First-principles data

SnSi2Ge3 (No. 1), neutral Ge-on-Sn antisite (site 2 of 2), 24-atom supercell, elemental reference states | GGA-PBEsol (remark: doubtful) | formation energy: -0.21 eV
Al8C3Si3 (P-1), neutral Si vacancy (8-fold site), 28-atom cell, from the pure elements | GGA-PBEsol (remark: doubtful) | formation energy: 0.25 eV
Bi6TeSe5 (No. 156), neutral vacant Se site (site 5 of 5), 36-atom supercell, elemental reference states | PBEsol+D3(BJ) (remark: doubtful: it includes the strain energy of another functional's geometry) | formation energy: 2.04 eV
TiNbRu4Al2 (No. 166), neutral vacant Ru site (next to 4 Al, 3 Nb and 1 Ti), 32-atom supercell, elemental reference states | GGA-PBE | formation energy: 2.35 eV
ordered In0.5Ga0.5Te (No. 10), neutral vacant In site (site 2 of 2), 24-atom supercell, elemental reference states | SevenNet-l3i5 (machine-learned potential) | formation energy: 0.70 eV
ordered Sn0.5Si0.5O2 (No. 65), neutral vacant Sn site, 24-atom supercell at +1% (001) epitaxial strain ({001} in tetragonal indexing), pure-element chemical potentials | GGA-PBEsol (remark: doubtful) | formation energy: 9.36 eV
GaAl5N6 (R3), neutral Al vacancy (site 1 of 3), 48-atom cell, from the pure elements | GGA-PBE | formation energy: 9.02 eV
PtNiSi (No. 156), neutral vacant Ni site (13-fold site), 24-atom supercell, elemental reference states | SevenNet-0 (machine-learned potential) | formation energy: 1.04 eV
bixbyite indium oxide, neutral vacant In site (site 1 of 2), 40-atom supercell, In-rich conditions | SevenNet-0 (machine-learned potential) | formation energy: 7.75 eV
MoRe3S4Te4 (R3m), neutral Te vacancy (next to 3 Re), 24-atom cell, from the pure elements | GGA-PBE (remark: doubtful: it includes the strain energy of another functional's geometry) | formation energy: 2.39 eV
CrVSe2Te2 (No. 187), neutral Te-on-Cr antisite, 24-atom supercell, elemental reference states | MACE-MPA-0 (machine-learned potential) (remark: doubtful: it includes the strain energy of another functional's geometry) | formation energy: 2.79 eV
ordered Ge0.5Si0.5O2 (No. 7), neutral vacant O site (site 1 of 4), 24-atom supercell, elemental reference states | GGA-PBE | formation energy: 2.87 eV
Ta2Nb4C3 (No. 12), neutral Ta-on-Nb antisite (site 1 of 2), 27-atom supercell, elemental reference states | GGA-PBEsol | formation energy: -0.15 eV
MgCd2Zn3O6 (No. 156), neutral Mg-on-Zn antisite (site 2 of 3), 36-atom supercell, elemental reference states | PBEsol+D3(BJ) (remark: doubtful: it includes the strain energy of another functional's geometry) | formation energy: -2.70 eV
Cd3S2Se (No. 156), neutral Cd self-interstitial, 36-atom supercell, elemental reference states | r2SCAN+rVV10 (remark: doubtful: it includes the strain energy of another functional's geometry) | formation energy: 1.82 eV
Sn4S7Se (P1), neutral Se-on-Sn antisite (site 4 of 4), 24-atom cell, from the pure elements | SevenNet-l3i5+D3(BJ) (machine-learned potential) | formation energy: 2.46 eV